| Crystal | Case | Method | Remark | Result |
|---|---|---|---|---|
| CH2 adsorbed on Ir(111) precovered with 1.9 hfac per nm² | 1.61 nm² cell, hfac: hexafluoroacetylacetonate | RPBE//rev-vdW-DF2 | the same calculation in rev-vdW-DF2 missed its lab check on clean surfaces | formation energy relative to CH4(g) and H2(g) 1.24 eV |
| C on Hf's site near the interface of amorphous HfO2 on amorphous SiO2 | 0.1 Å into the amorphous SiO2 from interface 2, at a site bonded to 7 O, Fermi level at the VBM of amorphous HfO2, against graphite and hcp Hf | DFT (r2SCAN) | one site in one model; includes a wider rearrangement of the stack; not converged with the cell's size; its depth differs with its charge; not checked against measurements | formation energy (q = +2) 7.68 eV |
| CHCN adsorbed on Co/Si-terminated CoSi2(110) | - | optB88-vdW//rev-vdW-DF2 | the same calculation in rev-vdW-DF2 missed its lab check | E_f [CH4(g)/NH3(g)/H2(g) reference] 3.10 eV |
| Si on C's site near the interface of nitrided SiO2 on the polar faces of 4H-SiC | 0.7 Å into the 4H-SiC from interface 1, the Si face, (0001), of 4H-SiC against nitrided SiO2, at a site bonded to 4 Si, Fermi level at the VBM of 4H-SiC, against Si and graphite | hybrid DFT (HSE06) | one site in one model; includes a wider rearrangement of the stack; its rebonding leaves an atom further out short of a bond; not checked against measurements | formation energy (q = +3) 2.38 eV |
| CH3CH2O on ruthenium(0001) with a chd precoverage of 1.9 per nm² | 1.59 nm² cell, chd: 1,3-cyclohexadiene | rev-vdW-DF2 | this method missed its lab check on clean surfaces | E_f [CH4(g)/H2O(g)/H2(g) reference] 0.89 eV |
| CCHCH2CCCHCHC on O-precovered Rh(211) (5.6 O/nm²) | 1.07 nm² cell | RPBE//rev-vdW-DF2 | the same calculation in rev-vdW-DF2 missed its lab check on clean surfaces; the surface itself rearranges; the layer rearranges into a higher form than its reference, and a lower one may exist; the search may have missed a lower arrangement of the layer | formation energy relative to CH4(g) and H2(g) 11.94 eV; ΔE_ads relative to the clean surface (positive = weaker adsorption) 1.52 eV |
| Si vacancy near the Si2N2O/Si(001) interface | 3.5 Å into the Si from interface 2, at a site bonded to 4 Si, Fermi level at the VBM of Si, against Si | hybrid DFT (HSE06) | one site in one model; a nearby site is lower; a lower state of another sort isn't counted; includes a wider rearrangement of the stack; not converged with the cell's size; not checked against measurements | formation energy (q = 0) 2.54 eV |
| HCO/Mo(321) with 1.8 acac nm⁻² preadsorbed | 1.67 nm² cell, acac: acetylacetonate | optB88-vdW//rev-vdW-DF2 | the same calculation in rev-vdW-DF2 missed its lab check on clean surfaces; the layer has a lower arrangement that the search missed | E_f [CH4(g)/H2O(g)/H2(g) reference] 0.14 eV |
| cyclo[CH2CH2CH2CH2CH2CH] adsorbed on Al/Ru-terminated RuAl(110) | - | RPBE//rev-vdW-DF2 | the same calculation in rev-vdW-DF2 missed its lab check | formation energy relative to CH4(g) and H2(g) 6.00 eV |
| cyclo[CCHCHCHCHCH] adsorbed on Si/Ti-terminated C54-TiSi2(131) (axes a < b < c) | - | r²SCAN+rVV10//rev-vdW-DF2 | the same calculation in rev-vdW-DF2 missed its lab check | formation energy relative to CH4(g) and H2(g) 6.18 eV |
| near-interface oxygen vacancy in a-La2O3/a-HfO2 | 3.5 Å into the amorphous La2O3 from interface 1, at a site bonded to 4 La, Fermi level at the VBM of amorphous La2O3, against O2 molecules | HISS | one site in one model; the defect moves or rebonds away from this site; not converged with the cell's size; a lower structure may be missing; not checked against measurements | formation energy (q = +2) -3.23 eV |
| CH3N on θ-CuAl2(101), Al/Cu termination | - | r²SCAN+rVV10//rev-vdW-DF2 | the same calculation in rev-vdW-DF2 missed its lab check | E_f [CH4(g)/NH3(g)/H2(g) reference] 0.39 eV |
| adsorbed CH3CHCHC on the Mo–Si-terminated t-MoSi2(110) surface (t = tetragonal) | - | optB88-vdW//rev-vdW-DF2 | the same calculation in rev-vdW-DF2 missed its lab check | formation energy relative to CH4(g) and H2(g) 2.83 eV |
| AlH(CH3)2Cl adsorbate on Ni2Al3(10-11), Al-terminated | - | r²SCAN+rVV10//rev-vdW-DF2 | the same calculation in rev-vdW-DF2 missed its lab check | formation energy relative to Al(s), CH4(g), HCl(g) and H2(g) -2.06 eV |
| Al(MeCp)Cl adsorbed on Al-terminated D023-ZrAl3(110) | - | r²SCAN+rVV10//rev-vdW-DF2 | the same calculation in rev-vdW-DF2 missed its lab check | formation energy relative to Al(s), CH4(g), HCl(g) and H2(g) 4.29 eV |
| interstitial O near the interface of HfO2/SiO2 on Si(001) | 0.1 Å into the amorphous SiO2 from interface 2, the first interface of SiO2 with HfO2, bonded to 1 Hf + 1 O + 1 Si at charge 0, bonded to 1 Hf + 1 Si at charge -2, Fermi level at the VBM of Si, against O2 molecules | DFT (r2SCAN) | one site in one model; the defect moves or rebonds away from this site; its depth differs with its charge; not checked against measurements | formation energy (q = -2) -2.57 eV |